Computed values

InGa3As4 (space group Pmm2, orthorhombic), -1% isotropic strain within the (010) plane by GGA-PBEsol -> elastic strain energy 2.052 meV atom⁻¹, average in-plane stress (tensile positive) -1.387 GPa
CdZnSeTe (space group P3m1, trigonal), -4.5% isotropic strain within the (0001) plane by GGA-PBEsol -> elastic strain energy 32.90 meV atom⁻¹, average in-plane stress (tensile positive) -4.367 GPa
Cs3Au2I (space group Immm), -1% uniaxial strain along [001] by r²SCAN -> elastic strain energy 0.122 meV atom⁻¹, tension-positive uniaxial stress -0.073 GPa
ThSi2-type yttrium disilicide, -3% uniaxial deformation along [100] by r2SCAN+D3(BJ)-ATM+SOC (remark: doubtful) -> elastic strain energy 2.842 meV atom⁻¹
La4O (space group Pm-3m, cubic), -1.6% isotropic strain within the (110) plane by PET-OMat-S (machine-learned potential) -> elastic strain energy 3.975 meV atom⁻¹, average in-plane stress (tensile positive) -1.431 GPa
BaTiAs2 (space group P6_3/mmc, hexagonal), +2.4% isotropic strain within the (0001) plane by r²SCAN (remark: doubtful) -> elastic strain energy 9.277 meV atom⁻¹
Ga5N2As2Sb (space group R3m, rhombohedral), +2% (0001) biaxial strain, out-of-plane dimension fixed by HSE12s -> elastic strain energy 8.965 meV atom⁻¹, average in-plane stress (tensile positive) 3.612 GPa
MgBi2Te4 (space group R-3m), +3.6% shear strain between [0001] and [1-100] by rVV10 -> elastic strain energy 3.125 meV atom⁻¹, σ_shear 0.841 GPa
InBiTa2O8 (space group P-1, triclinic), +0.8% isotropic strain within the (001) plane by MACE-MPA-0 (machine-learned potential) -> elastic strain energy 1.029 meV atom⁻¹, average in-plane stress (tensile positive) 1.544 GPa
Bi3S3O2 (space group I4/mmm), +1.6% biaxial strain in the (001) plane by r2SCAN+D4 -> elastic strain energy 6.442 meV atom⁻¹, average in-plane stress (tensile positive) 3.061 GPa
ZnSiN2 (space group R3m), +2.25% shear strain between [1-100] and [0001] by GGA-PBEsol -> elastic strain energy 1.258 meV atom⁻¹, σ_shear 1.706 GPa
CaO2 (calcium peroxide) (space group Pna2_1, orthorhombic), -3% (001) biaxial strain, out-of-plane dimension fixed by r²SCAN -> elastic strain energy 16.95 meV atom⁻¹, average in-plane stress (tensile positive) -7.702 GPa
SeS2 (space group C2), +0.5% uniaxial strain along [010] by BEEF-vdW (remark: doubtful: it relaxed to a cell whose proportions differ from the given one's by over 8%) -> elastic strain energy -0.004 meV atom⁻¹, tension-positive uniaxial stress 0.018 GPa
hexagonal-diamond germanium, +1.5% uniaxial deformation along [1-100] by r²SCAN -> elastic strain energy 1.707 meV atom⁻¹, tension-positive uniaxial stress 1.854 GPa
Al5P3Sb2 (space group R3m, rhombohedral), -1.5% isotropic strain within the (10-10) plane by r²SCAN -> elastic strain energy 5.118 meV atom⁻¹, average in-plane stress (tensile positive) -2.331 GPa
MgZn2O3 (space group P3m1, trigonal), +2% isotropic strain within the (0001) plane by rigid-ion Morse (force field) -> elastic strain energy 6.947 meV atom⁻¹, average in-plane stress (tensile positive) 4.624 GPa